Computed values

1. ordered GeSe0.75S0.25 in No. 31: G0W0 from r²SCAN, with spin-orbit coupling where it matters, at 300 K G0W0 hole density-of-states effective mass 0.86 m_e
2. BiRhTe in No. 198: G0W0 from r²SCAN, with spin-orbit coupling where it matters, at 300 K G0W0 hole density-of-states effective mass 1.39 m_e
3. LiAsO3 in No. 15: G0W0 from r²SCAN, with spin-orbit coupling where it matters, at 300 K G0W0 hole density-of-states effective mass 13.80 m_e
4. langasite-type Ca3Ga3TaSi2O14: G0W0 from r²SCAN, with spin-orbit coupling where it matters, at 300 K G0W0 hole density-of-states effective mass 5.56 m_e
5. Zn2Si3O8 in No. 212: G0W0 from r²SCAN, with spin-orbit coupling where it matters, at 300 K G0W0 hole density-of-states effective mass 9.56 m_e
6. calcite LuBO3: G0W0 from r²SCAN, with spin-orbit coupling where it matters, at 300 K G0W0 hole density-of-states effective mass 5.09 m_e
7. ordered Mg0.25Zn0.75O in No. 8: G0W0 from r²SCAN, with spin-orbit coupling where it matters, at 300 K G0W0 hole density-of-states effective mass 2.36 m_e
8. zinc-blende GaAs: G0W0 from r²SCAN, with spin-orbit coupling where it matters, at 300 K G0W0 hole density-of-states effective mass 0.61 m_e
9. calcite-type ScBO3 in R-3c: G0W0 from r²SCAN, with spin-orbit coupling where it matters, at 300 K G0W0 hole density-of-states effective mass 13.30 m_e
10. AgMg2InTe4 in No. 121: G0W0 from r²SCAN, with spin-orbit coupling where it matters, at 300 K G0W0 hole density-of-states effective mass 1.00 m_e